According to r²SCAN, InB3P2As2 (Cm, monoclinic) has a shear modulus (Hill average) of 86.14 GPa, a Young's modulus (Hill average) of 206.4 GPa, a Poisson's ratio (Hill average) of 0.198, a Vickers hardness (empirical estimate) of 13.01 GPa and a longitudinal speed of sound in a polycrystal of 6.955 km/s.
According to PBEsol, CaSc2Ru (P4/mmm, tetragonal) has a shear modulus (Hill average) of 29.52 GPa, a Young's modulus (Hill average) of 75.70 GPa, an elastic constant C11 of 154.1 GPa, an elastic constant C12 of 19.16 GPa, an elastic constant C13 of 30.59 GPa and an elastic constant C33 of 74.95 GPa.
According to SevenNet-0+D3(BJ) (machine-learned potential), KGaGe (P6_3/mmc, hexagonal) has a shear modulus (Hill average) of 11.50 GPa, a Young's modulus (Hill average) of 30.26 GPa, an elastic constant C11 of 68.19 GPa, an elastic constant C12 of 36.67 GPa, an elastic constant C13 of 12.02 GPa and an elastic constant C33 of 27.28 GPa.
At the PET-OMAD-S (machine-learned potential) level, Pb5S4Se (I4/mmm, tetragonal) shows a shear modulus (Hill average) of 24.45 GPa, a Young's modulus (Hill average) of 63.51 GPa, an elastic constant C11 of 85.16 GPa, an elastic constant C12 of 61.07 GPa, an elastic constant C13 of 11.67 GPa and an elastic constant C33 of 134.1 GPa.
According to SevenNet-l3i5 (machine-learned potential), CsK3Au2Bi2 (Pm, monoclinic) (remark: doubtful: it relaxed to a cell whose proportions differ from the given one's by over 8%) has a shear modulus (Hill average) of 4.06 GPa, a Young's modulus (Hill average) of 10.98 GPa, a highest zone-centre vibration of the computed cell of 161.5 cm⁻¹, a Poisson's ratio (Hill average) of 0.351, a longitudinal speed of sound in a polycrystal of 1.781 km/s and a transverse speed of sound in a polycrystal of 0.852 km/s.
At the PET-MAD-S 1.6+D3(BJ) (machine-learned potential) level, K3RbI4 (Cmmm, orthorhombic) shows a shear modulus (Hill average) of 7.10 GPa, a Young's modulus (Hill average) of 17.90 GPa, a Poisson's ratio (Hill average) of 0.261, a longitudinal speed of sound in a polycrystal of 2.572 km/s, a transverse speed of sound in a polycrystal of 1.462 km/s and an elastic Debye temperature of 136.6 K.
At the PET-OMAD-S (machine-learned potential) level, Mg3YAu4 (P4/mmm, tetragonal) shows a shear modulus (Hill average) of 28.84 GPa, a Young's modulus (Hill average) of 77.88 GPa, an elastic constant C11 of 133.1 GPa, an elastic constant C12 of 46.97 GPa, an elastic constant C13 of 76.52 GPa and an elastic constant C33 of 113.5 GPa.
At the PET-OMat-S (machine-learned potential) level, Hg2MgSeTe2 (Cm, monoclinic) shows a shear modulus (Hill average) of 13.08 GPa, a Young's modulus (Hill average) of 34.95 GPa, a Poisson's ratio (Hill average) of 0.336, a longitudinal speed of sound in a polycrystal of 2.919 km/s, a transverse speed of sound in a polycrystal of 1.450 km/s and an elastic Debye temperature of 149.8 K.
According to SevenNet-0 (machine-learned potential), BaSrN6Cl2 (Pm, monoclinic) has a shear modulus (Hill average) of 17.28 GPa, a Young's modulus (Hill average) of 43.99 GPa, a highest zone-centre vibration of the computed cell of 2194 cm⁻¹, an energy of mixing from BaN3Cl and SrN3Cl in the P21/m structure of 6.468 meV/atom, a Poisson's ratio (Hill average) of 0.273 and a longitudinal speed of sound in a polycrystal of 4.101 km/s.
At the PBEsol level, CaP2 (P2_1/m, monoclinic) shows a shear modulus (Hill average) of 29.00 GPa, a Young's modulus (Hill average) of 74.31 GPa, a Poisson's ratio (Hill average) of 0.281, a longitudinal speed of sound in a polycrystal of 5.729 km/s, a transverse speed of sound in a polycrystal of 3.161 km/s and an elastic Debye temperature of 389.9 K.
According to PBEsol, CsRbLiSb (P2_1/m, monoclinic) has a shear modulus (Hill average) of 6.40 GPa, a Young's modulus (Hill average) of 16.55 GPa, a Poisson's ratio (Hill average) of 0.292, a longitudinal speed of sound in a polycrystal of 2.451 km/s and a transverse speed of sound in a polycrystal of 1.328 km/s.
According to PET-OMAD-S (machine-learned potential), HgBe4SSe4 (R3m, rhombohedral) has a shear modulus (Hill average) of 36.36 GPa, a Young's modulus (Hill average) of 92.70 GPa, an elastic constant C11 of 113.1 GPa, an elastic constant C12 of 38.04 GPa, an elastic constant C13 of 40.86 GPa and an elastic constant C33 of 160.3 GPa.